Compound  Symmetry  Case  Method  Result
Mo-Ag-Pt compound Mo6AgPt  Pm-3  -  PET-OMAD-S (machine-learned potential)  volume 15.3 Å³ per atom
Sn4GeSi3  Pm  -  GGA-PBE  volume 28.4 Å³ per atom
Mg5Zn3SSe7  R3m  on the lattice of Cd5Zn3SSe7  mBJ  calculated minimum direct band gap 2.880 eV
tantalum molybdenum tungsten arsenide (TaMo2WAs6)  Cm  -1.5% uniaxial strain along [010]  GGA-PBEsol  cell parameter a 13.38 Å; cell parameter along the b axis 3.219 Å; unit-cell parameter c 9.665 Å; theoretical density 9.713 g/cm³; average nearest-neighbor distance 2.525 Å; smallest first-neighbour distance of tungsten 2.510 Å